Computed values

compound	case	method	remark	result
gas-phase dissociative electron attachment e⁻ + Si(NMe2)3(OMe) → Si(NMe2)2(OMe)⁻ + NMe2	-	ωB97M-V//ωB97X-D3(BJ)	not checked against measurements	0 K thermochemical limit for the reaction 3.18 eV
gas-phase reaction CH3CHCCCH2 → CH2CHCCCH2 + H	-	a collision-limit estimate on r2SCAN-D4//PBE0-D3(BJ) with Lindemann falloff	not checked against measurements	lg(k_upper / s⁻¹) at 300 °C, 100 Pa of N2 -11.2
amorphous Al2O3 with 7.2 F per nm²	etch step *AlF + HCl(g) → *AlF-Cl + H (on 1 O) (HCl splitting its H-Cl bond), at a site with one Al that starts bonded to F at 1.78, O at 1.80, O at 1.88, O at 1.88 and O at 1.88 Å, 1.11 nm² cell	r2SCAN+rVV10	not checked against measurements; one patch of a glass that a learned potential made; one site of one small amorphous model; the surface is metastable, as it has a lower form	energy of adsorption before reaction (negative = favourable) -0.68 eV
amorphous SiOCN with 11 at.% H (Si40O40N18C10H14 model)	one NH3 molecule, transition-state structure in a ring of 7 Si, 2 N and 5 O atoms at the bottleneck of a single cell, with a closest contact of 1.53 Å (H–O), centered 1.31 Å from the nearest atom in the unperturbed amorphous network	r2SCAN+rVV10	the glass is a bond-switching model	largest harmonic wavenumber of the guest species with the host immobilized 3510 cm^-1; guest harm. vib. freq. (2nd highest, glass fixed) 3460 cm^-1; 3rd highest harmonic vibrational wavenumber of the guest in the rigid glass 3240 cm^-1; 4th highest harmonic frequency of the guest (host atoms fixed) 1650 cm^-1; 5th highest harmonic frequency of the guest (host atoms fixed) 1600 cm^-1; 6th highest harmonic frequency of the guest (host atoms fixed) 1410 cm^-1
gas-phase reaction Ge(CF3)Cl3 → Ge(CF3)Cl2 + Cl	-	PBE0-D3(BJ)	-	bond dissociation enthalpy at 298 K 374.3 kJ/mol; entropy of reaction, ΔS_rxn (T = 298 K, P = 1 bar) 151 J/(mol K)
aqueous [Y(HO2)3(H2O)3]	roughly capped square antiprismatic, singlet, ligand bound by 3 O and 3 OH, protonated at coordinated O ×3; ligand, in any protonation state: peroxide	B3LYP-D4/C-PCM with no outer waters	-	highest harmonic vibrational frequency 3838 cm^-1
the reaction HF* + O* → OH* + F* on Mo(111)	-	harmonic transition-state theory on optB88-vdW//rev-vdW-DF2	the same calculation in rev-vdW-DF2 missed its lab check on barriers; a lower minimum than the products' lies just after the saddle	base-10 logarithm of the per-site reverse rate constant in s⁻¹ at 300 °C and unit coverages 2.9
a-InGaZnO (In:Ga:Zn = 3:1:2)	O atom (bonded to 2 In, 1 Ga and 1 Zn at 1.92 to 2.12 Å), quenched, defect-free, sample ID 7	r2SCAN with semicore states	such values missed their lab check; a learned potential made the glass	¹⁷O quadrupole coupling constant (C_Q) -1.03 MHz
CH3CHO* on Ru(0001)	-	rev-vdW-DF2	this method missed its lab check on binding energies	harmonic Gibbs free energy of adsorption at 10 Pa and 200 °C 0.12 eV; harmonic Gibbs free energy of adsorption at 10 Pa and 300 °C 0.40 eV; harmonic Gibbs free energy of adsorption at 10 Pa and 400 °C 0.67 eV
a-InGaZnO4	O atom (bonded to 3 Ga; to 1 In and 2 Ga without the defect; 3.19 Å from the defect) at interstitial H (charge -1; as a hydroxyl; nearest metals Zn at 2.4 Å, In at 2.6 Å, In at 2.6 Å, Zn at 2.8 Å and In at 3.2 Å)	LAK on r2SCAN geometries	such values missed their lab check; a learned potential made the glass; it may ionize in a larger cell; metals trap two of the electrons, and in HSE06 such forms are almost never as stable as charge +1; includes a lasting rearrangement of the glass	¹⁷O quadrupole coupling constant (C_Q) 5.01 MHz
the reaction Si(CH3)2(OC(CH3)(CHC(CH3)(O)))* → acac* + Si(CH3)2* on Ni(111)	acac: acetylacetonate	harmonic transition-state theory on rev-vdW-DF2	this method missed its lab check on barriers	log10(kf/s⁻¹) at 200 °C 7.3; log10(kf/s⁻¹) at 300 °C 8.4; log10(kf/s⁻¹) at 400 °C 9.1; base-10 logarithm of the per-site reverse rate constant in s⁻¹ at 300 °C and unit coverages 10.3
fcc Al(111) with a thin melt-quenched Si3N4 overlayer	51 atoms/nm² layer, averaged over 2 samples, 111 Å² surface cell	DFT-r2SCAN	not checked against measurements; a learned potential made the layer	k∥-conserving fraction of electron reflection 0.16; electron interband reflection coefficient 0.13